{"compound": "monolayer PtS2 on a polar monolayer of α-In2Se3-type Ga2S3", "system": "1×1 on 1×1 cells, the polar layer strained to fit, the polar layer's dipole away from PtS2, which lies on its sixfold side", "method": "r²SCAN+rVV10", "remark": "not checked against measurements", "E_VBM − E_vac (top-side vacuum, k at 0.27 of Γ→K) [eV]": -6.547, "proportion of the valence-band-edge state localised in layer 1 from the bottom [%]": 11, "proportion of the valence-band-edge state localised in layer 2 from the bottom [%]": 89, "vacuum-aligned CBM at M (top-side vacuum reference) [eV]": -5.060, "fraction of the CBM state localized on layer 1 from the bottom [%]": 97, "fraction of the CBM state localized on layer 2 from the bottom [%]": 3}
{"compound": "5-layer WSe2 with AbA BaB AbA BaB AbA stacking", "system": "sites lettered from the bottom, anions in capitals", "method": "optB86b-vdW", "remark": "not checked against measurements", "E_VBM − E_vac (top side) [eV]": -5.057, "CBM energy referenced to the top-surface vacuum level [eV]": -4.004}
{"compound": "a 3-layer stack of InSe in AbbA BccB CbbC stacking", "system": "sites lettered from the bottom, anions in capitals", "method": "optB86b-vdW", "remark": "not checked against measurements", "E_VBM − E_vac (top side) [eV]": -5.696, "CBM energy referenced to the top-surface vacuum level [eV]": -4.885}
{"compound": "stack of MoSe2, WSe2 and WSe2 (bottom to top) in AbA BcB CbC stacking", "system": "sites lettered from the bottom, anions in capitals, strained to a common lattice", "method": "rev-vdW-DF2 with spin-orbit coupling", "remark": "not checked against measurements", "Ev(K) vs. top-surface vacuum level [eV]": -5.091, "proportion of the valence-band-edge state localised in layer 1 from the bottom [%]": 0.00, "proportion of the valence-band-edge state localised in layer 2 from the bottom [%]": 2, "proportion of the valence-band-edge state localised in layer 3 from the bottom [%]": 98, "conduction-band minimum (CBM) located 0.56 of the way from Γ to K, measured from the upper-surface vacuum level [eV]": -4.139, "fraction of the CBM state localized on layer 1 from the bottom [%]": 59}
{"compound": "4-layer-thick MoS2 sheet with an AbA-BcB-CaC-AbA stacking arrangement", "system": "sites lettered from the bottom, anions in capitals", "method": "rev-vdW-DF2", "remark": "not checked against measurements", "E_VBM − E_vac (top side) [eV]": -5.626, "CBM energy referenced to the top-surface vacuum level [eV]": -4.660}
{"compound": "5-layer stack of WS2 in AbA BcB CbC BcB CbC stacking", "system": "sites lettered from the bottom, anions in capitals", "method": "rev-vdW-DF2 with spin-orbit coupling", "remark": "not checked against measurements", "absolute Γ-point VBM position (referenced to the vacuum above) [eV]": -5.368, "proportion of the valence-band-edge state localised in layer 1 from the bottom [%]": 5, "proportion of the valence-band-edge state localised in layer 2 from the bottom [%]": 25, "proportion of the valence-band-edge state localised in layer 3 from the bottom [%]": 38, "proportion of the valence-band-edge state localised in layer 4 from the bottom [%]": 26, "proportion of the valence-band-edge state localised in layer 5 from the bottom [%]": 6}
{"compound": "a 5-layer stack of BN in Ab Bc Cb Bc Cb stacking", "system": "sites lettered from the bottom, anions in capitals", "method": "HSE06 on r²SCAN+rVV10 geometries", "remark": "not checked against measurements", "Ev(K) vs. top-surface vacuum level [eV]": -6.510, "proportion of the valence-band-edge state localised in layer 1 from the bottom [%]": 100, "proportion of the valence-band-edge state localised in layer 2 from the bottom [%]": 0.00, "proportion of the valence-band-edge state localised in layer 3 from the bottom [%]": 0.00, "proportion of the valence-band-edge state localised in layer 4 from the bottom [%]": 0.00, "proportion of the valence-band-edge state localised in layer 5 from the bottom [%]": 0.00}
{"compound": "bilayer of WSSe (S-W-Se from the bottom) in AbA CbC stacking", "system": "sites lettered from the bottom, anions in capitals", "method": "r²SCAN+rVV10", "remark": "not checked against measurements", "absolute Γ-point VBM position (referenced to the vacuum above) [eV]": -4.565, "proportion of the valence-band-edge state localised in layer 1 from the bottom [%]": 84, "proportion of the valence-band-edge state localised in layer 2 from the bottom [%]": 16, "conduction band minimum at K relative to the top vacuum level [eV]": -3.469, "fraction of the CBM state localized on layer 1 from the bottom [%]": 0.00, "fraction of the CBM state localized on layer 2 from the bottom [%]": 100}
{"compound": "2 QL α-In2Se3 film (AcBbA BcCaB from bottom to top, four-coordinate sides face to face)", "system": "at +4% biaxial strain, sites lettered from the bottom, anions in capitals", "method": "HSE06 on r²SCAN+rVV10 geometries", "remark": "not checked against measurements", "VBM energy at 0.41 of the Γ→M path referenced to the vacuum level above [eV]": -7.099, "proportion of the valence-band-edge state localised in layer 1 from the bottom [%]": 99, "proportion of the valence-band-edge state localised in layer 2 from the bottom [%]": 1, "conduction band minimum at Γ relative to the top vacuum level [eV]": -6.021, "fraction of the CBM state localized on layer 1 from the bottom [%]": 46, "fraction of the CBM state localized on layer 2 from the bottom [%]": 55}
{"compound": "MoS2 monolayer on a polar CuBiP2S6 monolayer", "system": "2×2 on 1×1 cells, the polar layer strained to fit, the polar layer's dipole towards MoS2, which lies on its side with the Cu", "method": "HSE06 on r²SCAN+rVV10 geometries", "remark": "not checked against measurements", "valence band maximum relative to the vacuum above (at Γ in the supercell's folded zone) [eV]": -6.281, "proportion of the valence-band-edge state localised in layer 1 from the bottom [%]": 12, "proportion of the valence-band-edge state localised in layer 2 from the bottom [%]": 88, "conduction band minimum relative to the vacuum above (at K in the supercell's folded zone) [eV]": -4.212, "fraction of the CBM state localized on layer 1 from the bottom [%]": 0.00, "fraction of the CBM state localized on layer 2 from the bottom [%]": 100}
{"compound": "2D SnSe (monolayer, SnS prototype)", "system": "at -2% biaxial strain, relaxed from a polar start", "method": "r²SCAN+rVV10", "remark": "not checked against measurements", "valence band maximum relative to the vacuum above (at 0.78 of the way from Γ to X) [eV]": -4.469, "conduction-band minimum (CBM) located 0.80 of the way from Γ to Y, measured from the upper-surface vacuum level [eV]": -3.252}
{"compound": "1L-MoSSe on 1L-WSe2 (AbA/BaB, S-Mo-Se bottom to top)", "system": "sites lettered from the bottom, anions in capitals, strained to a common lattice", "method": "HSE06 on r²SCAN+rVV10 geometries", "remark": "not checked against measurements", "Ev(K) vs. top-surface vacuum level [eV]": -4.756, "proportion of the valence-band-edge state localised in layer 1 from the bottom [%]": 100, "proportion of the valence-band-edge state localised in layer 2 from the bottom [%]": 0.00, "conduction band minimum at K relative to the top vacuum level [eV]": -3.816, "fraction of the CBM state localized on layer 1 from the bottom [%]": 0.00, "fraction of the CBM state localized on layer 2 from the bottom [%]": 100}
{"compound": "SnS-type phase of monolayer SnS", "system": "at +2% biaxial strain, relaxed from a polar start", "method": "r²SCAN+rVV10", "remark": "not checked against measurements", "absolute Γ-point VBM position (referenced to the vacuum above) [eV]": -5.048, "conduction-band minimum (CBM) located 0.80 of the way from Γ to Y, measured from the upper-surface vacuum level [eV]": -3.050}
{"compound": "a bilayer of WSSe (S-W-Se from the bottom) on WSe2 in AbA BaB stacking", "system": "sites lettered from the bottom, anions in capitals, strained to a common lattice", "method": "HSE06 on r²SCAN+rVV10 geometries", "remark": "not checked against measurements", "Ev(K) vs. top-surface vacuum level [eV]": -4.752, "proportion of the valence-band-edge state localised in layer 1 from the bottom [%]": 100, "proportion of the valence-band-edge state localised in layer 2 from the bottom [%]": 0.00, "conduction band minimum at K relative to the top vacuum level [eV]": -3.451, "fraction of the CBM state localized on layer 1 from the bottom [%]": 0.00, "fraction of the CBM state localized on layer 2 from the bottom [%]": 100}
{"compound": "an antiparallel bilayer of HfS2 on H-MoTe2 in AbA CbA stacking", "system": "sites lettered from the bottom, anions in capitals, strained to a common lattice", "method": "rev-vdW-DF2 with spin-orbit coupling", "remark": "not checked against measurements; rough, as the gap is nearly or fully closed", "Ev(K) vs. top-surface vacuum level [eV]": -5.416, "proportion of the valence-band-edge state localised in layer 1 from the bottom [%]": 99, "proportion of the valence-band-edge state localised in layer 2 from the bottom [%]": 1, "vacuum-aligned CBM at M (top-side vacuum reference) [eV]": -5.431, "fraction of the CBM state localized on layer 1 from the bottom [%]": 4, "fraction of the CBM state localized on layer 2 from the bottom [%]": 96}
{"compound": "HfSe2 on ZrSe2 (antiparallel heterobilayer, AbC BaC stacking)", "system": "sites lettered from the bottom, anions in capitals, strained to a common lattice", "method": "rev-vdW-DF2", "remark": "not checked against measurements", "E_VBM − E_vac (top side) [eV]": -5.695, "CBM energy referenced to the top-surface vacuum level [eV]": -5.407}
{"compound": "parallel bilayer of GaSe-type AlTe on InSe in AbbA CaaC stacking", "system": "sites lettered from the bottom, anions in capitals, strained to a common lattice", "method": "DFT-LDA", "remark": "not checked against measurements", "E_VBM − E_vac (top side) [eV]": -5.343, "CBM energy referenced to the top-surface vacuum level [eV]": -4.260}
{"compound": "bilayer of WSSe (Se-W-S from the bottom) on MoSSe (S-Mo-Se from the bottom) in AbA CbC stacking", "system": "sites lettered from the bottom, anions in capitals, strained to a common lattice", "method": "r²SCAN+rVV10", "remark": "not checked against measurements", "absolute Γ-point VBM position (referenced to the vacuum above) [eV]": -5.925, "proportion of the valence-band-edge state localised in layer 1 from the bottom [%]": 30, "proportion of the valence-band-edge state localised in layer 2 from the bottom [%]": 70, "conduction band minimum at K relative to the top vacuum level [eV]": -4.523, "fraction of the CBM state localized on layer 1 from the bottom [%]": 100, "fraction of the CBM state localized on layer 2 from the bottom [%]": 0.00}
{"compound": "bilayer SnSe2 (antiparallel, AbC AcB stacking)", "system": "at -2% biaxial strain, sites lettered from the bottom, anions in capitals", "method": "DFT-LDA", "remark": "not checked against measurements", "E_VBM − E_vac (top side) [eV]": -5.797, "CBM energy referenced to the top-surface vacuum level [eV]": -5.414}
{"compound": "2D NbOBr2 (monolayer, NbOI2 prototype)", "system": "at +4% biaxial strain, relaxed from a polar start", "method": "DFT-LDA", "remark": "not checked against measurements", "E_VBM − E_vac (top side) [eV]": -5.711, "CBM energy referenced to the top-surface vacuum level [eV]": -4.838}
{"compound": "bilayer of GaSe-type In2SSe (Se-In-In-S from the bottom) on InSe in AbbA BaaB stacking", "system": "sites lettered from the bottom, anions in capitals, strained to a common lattice", "method": "rev-vdW-DF2 with spin-orbit coupling", "remark": "not checked against measurements", "E_VBM − E_vac (top-side vacuum, k at 0.19 of Γ→K) [eV]": -6.116, "proportion of the valence-band-edge state localised in layer 1 from the bottom [%]": 48, "proportion of the valence-band-edge state localised in layer 2 from the bottom [%]": 52, "conduction band minimum at Γ relative to the top vacuum level [eV]": -5.116, "fraction of the CBM state localized on layer 1 from the bottom [%]": 41, "fraction of the CBM state localized on layer 2 from the bottom [%]": 59}
{"compound": "parallel bilayer of GaS on H-MoTe2 in AbA BccB stacking", "system": "sites lettered from the bottom, anions in capitals, strained to a common lattice", "method": "rev-vdW-DF2 with spin-orbit coupling", "remark": "not checked against measurements", "Ev(K) vs. top-surface vacuum level [eV]": -5.047, "proportion of the valence-band-edge state localised in layer 1 from the bottom [%]": 100, "proportion of the valence-band-edge state localised in layer 2 from the bottom [%]": 0.00, "conduction band minimum at K relative to the top vacuum level [eV]": -4.114, "fraction of the CBM state localized on layer 1 from the bottom [%]": 100, "fraction of the CBM state localized on layer 2 from the bottom [%]": 0.00}
{"compound": "an SnS-type monolayer of SnTe", "system": "at -2% strain along the zigzag axis with the other axis held, relaxed from a polar start", "method": "r²SCAN+rVV10", "remark": "not checked against measurements", "valence band maximum relative to the vacuum above (at 0.80 of the way from Γ to X) [eV]": -3.986, "conduction-band minimum (CBM) located 0.83 of the way from Γ to Y, measured from the upper-surface vacuum level [eV]": -3.365}
{"compound": "5-layer stack of GaS in AbbA BccB CaaC AbbA BccB stacking", "system": "sites lettered from the bottom, anions in capitals", "method": "HSE06 on r²SCAN+rVV10 geometries", "remark": "not checked against measurements", "absolute Γ-point VBM position (referenced to the vacuum above) [eV]": -6.236, "proportion of the valence-band-edge state localised in layer 1 from the bottom [%]": 7, "proportion of the valence-band-edge state localised in layer 2 from the bottom [%]": 24, "proportion of the valence-band-edge state localised in layer 3 from the bottom [%]": 34, "proportion of the valence-band-edge state localised in layer 4 from the bottom [%]": 26, "proportion of the valence-band-edge state localised in layer 5 from the bottom [%]": 8}